Computed values

- bixbyite In2O3, Ga-Mo pair (Ga_{In}–Mo_{In}), charge +1, spin 1, on the In site with 6 O at a mean 2.18 Å and the In site with 6 O at a mean 2.19 Å, about C1 symmetry, nucleus: In with 6 O at 2.11 to 2.28 Å, 3.38 Å from the atom with the most spin: PBEsol on HSE06 geometries (remark: not a gapped ground state in this method) quadrupolar coupling constant C_Q of ¹¹⁵In -86.8 MHz, net unpaired spin inside the atomic Voronoi polyhedron 0.005 electrons